First-principles data

PBEsol ΔSCF on r2SCAN+rVV10 geometries run on low-cristobalite SiO2 (101) facet terminated by single silanols at 4.9/nm², C atom (in C4H13N2Si; bonded to 3 H and N; one of 4 alike) of the adsorbed product of the step O-H* + SiH(NMe2)3 → O-SiH(NMe2)2* + HNMe2, adsorption density 0.61 nm⁻² (remark: not checked against measurements; the product may have lower forms) finished: core-level C 1s binding-energy shift (relative to C bonded to 3 H and N in gaseous SiH(NMe2)3) = 0.06 eV